Formula, Symmetry, Case, Functional, Remark, Shortest O-Ti distance [Å], Shortest O-Ta distance [Å], Shortest O-N distance [Å], Distance of O from the nearest ideal N site [Å]
TaTiN2, "I41/amd, #141", "O_i, favoured site, nearest neighbours of O being 2 Ti, 2 Ta and 4 N", r2SCAN, "the real crystal is probably full of vacancies, unlike this ideal one", 1.92, 2.00, 2.18, 1.71